Simulation summary

## WTeS [#8]
HSE06@PBE results
calculated band gap Eg: 1.34 eV

## beta-TaNO [P21/c], (001) surface, 5.2 Å film
PBE results
VBM depth below vacuum: 6.42 eV

## In3AlGaN5 [Cm]
PET-OMAD-S (machine-learned potential) results
vL (polycrystal): 6.164 km s⁻¹
polycrystalline transverse sound velocity: 3.247 km s⁻¹
Debye characteristic temperature from elastic data: 453.8 K

## Si₈Ge₆SnC [#8]
BLYP results
calculated band gap Eg: 0.00 eV